Formula & Symmetry & System & Functional & Remark & Result \\
\hline
Sc₈P₃Te₃S & R3̄m, rhombohedral & neutral Te antisite on the Sc site (5-fold site), 30-atom simulation cell & rev-vdW-DF2 & - & density of states within about 0.4 eV of the Fermi level 0.455 states/eV per atom \\
Ta₂Ge & I4/mcm, tetragonal & (101) face, film 6.0 angstroms in thickness & DFT (PBEsol) & - & density of states within about 0.2 eV of the Fermi level 1.001 states/eV per atom \\
TaRhCu₄ & F4̄3m, cubic & - & DFT (PBEsol) & - & volume 12 Å³/atom \\
ordered Cd₀.₈Zn₀.₂S & Imm2, orthorhombic & (100) face, film 8.1 angstroms in thickness & BEEF-vdW & doubtful: it includes the strain energy of another functional's geometry & surface energy 0.4 J/m2 \\
L12 TaIr₃ & Pm3̄m, cubic & substitutional Rh on the Ir site, 1 out of 24 & r2SCAN+SOC & - & substitution energy 0.1 eV \\
HfV₂B₆ & P6/mmm, hexagonal & - & mBEEF & - & density of states within about 0.2 eV of the Fermi level 0.371 states/eV per atom \\
V₅Ru₆Zn & Cmmm, orthorhombic & (010) face, film 18.9 angstroms in thickness & HISS & - & density of states within about 0.2 eV of the Fermi level 0.586 states/eV per atom \\
Ba₂MnPt₃Sn₄ & P4̄m2, tetragonal & neutral Mn antisite on the Pt site (5-fold site), 30-atom simulation cell & r2SCAN meta-GGA & - & mean outward shift of the defect site's first shell of neighbours 0.051 Å; largest shift of a host atom 0.313 Å \\
Rb₄PtAs₂ & R3̄m, rhombohedral & substitutional Te on the As site, 1 out of 8 & r2SCAN meta-GGA & - & substitution energy -1.4 eV \\
Mg₅Zn₄Al₄ & I4/m, tetragonal & - & PET-OMAD-S (machine-learned potential) & - & lowest optical phonon at the zone centre (negative if imaginary) 79.90 cm⁻¹ \\
KNa₂AcI₆ & R3, rhombohedral & neutral Ac antisite on the Na site (site 1 of 2), 30-atom simulation cell & HSE03 & - & calculated widest gap near the Fermi level 3.034 eV; calculated gap between filled and empty levels 0.864 eV; net spin moment of the cell 2 μB; largest spin moment on one atom 0.307 μB \\
ordered Hg₀.₂₅Zn₀.₇₅S₀.₇₅Se₀.₂₅ & P3m1, trigonal & - & DFT (PBEsol) & - & energy of formation -0.6 eV/atom \\